Calculated properties

1. BiGaZrO5 (space group C2, No. 5): r²SCAN+rVV10 formation energy -2.49 eV per atom
2. V2O5 (space group Pnma, No. 62): r²SCANh formation energy -2.46 eV per atom [observed: V2O5 (Pmmn): formation enthalpy = -373 kcal/mol, or -2.31 eV/atom (298 K)]
3. Mn4Ge (space group I4/m, No. 87), (110)-oriented surface: r²SCAN surface energy 1.64 J/m²
4. UOs3B (space group Pm-3m, No. 221): PBEsol bulk modulus 292 GPa
5. RuTeS (space group P-3m1): r²SCAN+rVV10 volume 21.4 Å³ per atom
6. Zr2TiN4 (space group Pbam, No. 55): r²SCAN net magnetic moment 0.00 μB per atom
7. CaPb(AsO4)2 (space group I-4m2, No. 119): r²SCAN shear modulus 49 GPa, Young's modulus 128 GPa
8. BaSrYTaO6 (space group R3, No. 146): DD-RSH-CAM with spin-orbit coupling theoretical excess of the least direct gap over the band gap by DD-RSH-CAM 0.12 eV
9. AgMnF6 (space group P-1, No. 2): r²SCAN+U volume 12.7 Å³ per atom
10. Sr2IrO5 (space group Pnma, No. 62): r²SCAN volume 13.5 Å³ per atom
11. CdPo (space group F-43m, No. 216): r²SCAN formation energy -0.37 eV per atom
12. ScOBr (space group P4/nmm, No. 129): r²SCAN+D4 shear modulus 26 GPa, Young's modulus 65 GPa
13. CuInSnGeAs4 (space group I-4, No. 82): HSE06 with spin-orbit coupling excess of the least direct gap over the band gap by HSE06 with spin-orbit coupling 0.00 eV, narrowing of HSE06's band gap by spin-orbit coupling 0.10 eV
14. Ag2S2O5 (space group C2): r²SCAN+rVV10 volume 14.3 Å³ per atom
15. Ti5Ni8Al3 (space group Pm-3m): r²SCAN formation energy -0.54 eV per atom
16. Li12Zn7CrSi4O24 (space group Pm): r²SCAN volume 10.4 Å³ per atom